With DFT-r2SCAN, we obtain for TiGeSi2O8 [Immm] a volumetric mass density of 4.781 g cm⁻³, a mean nearest-neighbor separation of 1.811 Å, a cell parameter a of 5.583 Å, a lattice parameter b of 6.119 Å, a unit cell dimension c of 6.195 Å and an average distance from Ge to its 6 nearest neighbors of 1.891 Å.
Calculations on Ni4 Rh1 Ta1 [F-43m, cubic] ((001) plane strained biaxially by +0.75%) with DFT-r2SCAN yield a volumetric mass density of 11.95 g cm⁻³, a mean nearest-neighbor separation of 2.453 Å, a shortest center-to-vertex distance in the Rh coordination polyhedron of 2.719 Å, a maximum first-shell bond length around rhodium of 2.861 Å and a perpendicular strain ε_⊥ along the (001) normal of -0.629 %.
With DFT-PBEsol, we obtain for Ag1 In1 Se1 [Cmcm, orthorhombic] a volumetric mass density of 6.922 g cm⁻³, a mean nearest-neighbor separation of 2.756 Å, a cell parameter a of 3.862 Å, a lattice parameter b of 18.01 Å, a unit cell dimension c of 4.161 Å and a mean Ag-site bond distance (CN = 14) of 3.377 Å.
Calculations on L12 ZrRh3 [Pm-3m] with DFT-r2SCAN yield a volumetric mass density of 10.94 g cm⁻³, a mean nearest-neighbor separation of 2.779 Å, a cell parameter a of 3.930 Å and a mean Zr-site bond distance (CN = 12) of 2.779 Å. In the lab, ZrRh3 (Pm-3m) shows a = 3.921 Å (Cu3Au type).
With DFT-r2SCAN, we obtain for Ag1 In2 Pt1 [P4/mmm, tetragonal] a volumetric mass density of 11.86 g cm⁻³, a mean nearest-neighbor separation of 2.909 Å, a cell parameter a of 4.488 Å, a unit cell dimension c of 3.704 Å and a mean In-site bond distance (CN = 14) of 3.098 Å.
With DFT-PBEsol, we obtain for tin dioxide [I-4, tetragonal] a volumetric mass density of 3.496 g cm⁻³, a mean nearest-neighbor separation of 1.948 Å, a cell parameter a of 10.01 Å, a unit cell dimension c of 5.712 Å and a mean Sn-site bond distance (CN = 4) of 1.950 Å. In experiments on SnO2 (cassiterite, P42/mnm), the density is 7 g/cm³ (synthetic).
Calculations on AuNi5Sn2 [I4/mmm] with DFT-r2SCAN yield a volumetric mass density of 11.13 g cm⁻³, a mean nearest-neighbor separation of 2.650 Å, a cell parameter a of 5.483 Å, a unit cell dimension c of 7.225 Å and a mean Au-site bond distance (CN = 12) of 2.680 Å.
Calculations on Cr1 Mo1 V2 [F-43m, cubic] ((001) plane strained biaxially by -1.5%) with DFT-r2SCAN yield a volumetric mass density of 7.954 g cm⁻³, a mean nearest-neighbor separation of 2.569 Å, a shortest center-to-vertex distance in the Cr coordination polyhedron of 2.569 Å, a maximum first-shell bond length around chromium of 2.569 Å and a perpendicular strain ε_⊥ along the (001) normal of 1.316 %.